DFT results

[DFT (PBEsol)] K₂WBr₃Cl₃ (#42) (remark: doubtful: it includes the strain energy of another functional's geometry): formation energy = -1.25 eV per atom
[r2SCAN meta-GGA] In₅GaTe₃Se₃, atomically thin sheet: formation energy = -0.55 eV per atom
[PET-OMAD-S+D3(BJ) (machine-learned potential)] WMoS2Te2 (Cm): formation energy = -0.57 eV per atom
[DFT (PBE)] GeSc2S4 (I-4m2) (remark: doubtful: it includes the strain energy of another functional's geometry): formation energy = -1.33 eV per atom
[PET-OMAD-S (machine-learned potential)] TaNb₂N₃ (#155): formation energy = -1.36 eV per atom
[PET-OMat-S (machine-learned potential)] TaSiAs (#129): formation energy = -0.50 eV per atom
[DFT (PBE)] Zr₃Si₃N₈ (#5): formation energy = -1.09 eV per atom
[DFT (PBE)] HfZrSnSe₆ (#149) (remark: doubtful: it includes the strain energy of another functional's geometry): formation energy = -0.94 eV per atom
[DFT (PBE)] HfZrS₂Se₂ (#5) (remark: doubtful: it includes the strain energy of another functional's geometry): formation energy = -1.14 eV per atom
[PET-OMat-S (machine-learned potential)] TiAl3-type TaGa₃: formation energy = -0.16 eV per atom
[DFT-LDA] Hf₂SnS₆ (#12) (remark: doubtful: it includes the strain energy of another functional's geometry): formation energy = -1.26 eV per atom
[PET-OMat-S+D3(BJ) (machine-learned potential)] Bi2Sb2SeTe5 (P2/m): formation energy = -0.21 eV per atom
[MACE-MPA-0 (machine-learned potential)] LuNi₂B₂C (#139): formation energy = -0.54 eV per atom
[PET-OMAD-S (machine-learned potential)] InAlSe3 (R3c): formation energy = -0.61 eV per atom
[LAK] Ta4Nb2N3 (C2/m) (remark: doubtful: it includes the strain energy of another functional's geometry): formation energy = -0.97 eV per atom
[optB88-vdW] Sc2BiO4Br (P4/mmm) (remark: doubtful: it includes the strain energy of another functional's geometry): formation energy = -2.67 eV per atom
[PBE+D3] In₄GaAs₂Sb₃ (#8): formation energy = -0.18 eV per atom
[PET-OMAD-S (machine-learned potential)] AgTe₃ (#229): formation energy = -0.02 eV per atom
[LAK] MoAlGe (#153) (remark: doubtful: it includes the strain energy of another functional's geometry): formation energy = -0.23 eV per atom
[DFT (PBEsol)] ZrSnGeSiO₈ (#2): formation energy = -2.34 eV per atom
[DFT (PBE)] Si5C (I-4m2) (remark: doubtful: it includes the strain energy of another functional's geometry): formation energy = 0.24 eV per atom
[r2SCAN meta-GGA] InGaO₃ (#155) (remark: doubtful: it includes the strain energy of another functional's geometry): formation energy = -1.91 eV per atom
[rev-vdW-DF2] W₂MoReS₈ (#6): formation energy = -0.91 eV per atom
[DFT-LDA] InGaSe₂ (#160), atomically thin sheet, 1L (remark: doubtful: it includes the strain energy of another functional's geometry): formation energy = -0.44 eV per atom